Simulation summary

PBE+D3(BJ) run on P2OSe2 (P4/nmm, No. 129), constrained to the As2OSe2 lattice (remark: doubtful) finished: density of states within about 0.2 eV of the Fermi level = 0.095 states/eV per atom
DFT (PBEsol) run on PdNiGe2 (Pmn21, No. 31), +2% [001] uniaxial strain finished: density of states within about 0.2 eV of the Fermi level = 0.326 states/eV per atom, energy relative to the unstrained cell = 1.941 meV/atom, uniaxial stress, positive in tension = 2.053 GPa
PBE+D3(BJ) run on AsGaSe2Te (R3m, No. 160) finished: density of states within about 0.2 eV of the Fermi level = 0.161 states/eV per atom
optB88-vdW run on niobium phosphide (NbP) (P-6m2, No. 187), ε_biax = -1.5% in the (10-10) plane finished: density of states within about 0.2 eV of the Fermi level = 0.354 states/eV per atom, mean Fermi velocity = 3.108 10⁵ m/s, energy relative to the unstrained cell = 7.705 meV/atom, mean in-plane stress, positive in tension = -5.038 GPa
DFT (PBEsol) run on Hf4CN3 (Pm-3m, No. 221) finished: density of states within about 0.2 eV of the Fermi level = 0.259 states/eV per atom
WC run on Fe2Co3PdNi2 (Pmm2, No. 25) finished: density of states within about 0.2 eV of the Fermi level = 0.787 states/eV per atom, spin polarisation near the Fermi level = -57.94 %, largest spin moment on one atom = 2.843 μB
TPSS run on MoP (P63/mmc) finished: density of states within about 0.2 eV of the Fermi level = 0.961 states/eV per atom
DFT (PBE) run on CoFe3B4 (Pm, No. 6) finished: density of states within about 0.2 eV of the Fermi level = 0.695 states/eV per atom, spin polarisation near the Fermi level = -71.72 %, largest spin moment on one atom = 1.293 μB
DFT (r2SCAN) run on SnBi (I-4m2, No. 119), ε_biax = +3.6% in the (100) plane finished: density of states within about 0.2 eV of the Fermi level = 0.516 states/eV per atom, mean Fermi velocity = 11.79 10⁵ m/s, mean in-plane stress, positive in tension = 1.688 GPa
DFT (PBEsol) run on Cs4Si3Te3 (Fmm2, No. 42) finished: density of states within about 0.2 eV of the Fermi level = 0.300 states/eV per atom
WC run on Sn2C3Si3 (Cm, No. 8), +0.75% [001] uniaxial strain finished: density of states within about 0.2 eV of the Fermi level = 0.149 states/eV per atom
DFT (PBEsol) run on Ti2MoAl (Fm-3m) finished: density of states within about 0.2 eV of the Fermi level = 0.708 states/eV per atom, mean Fermi velocity = 3.163 10⁵ m/s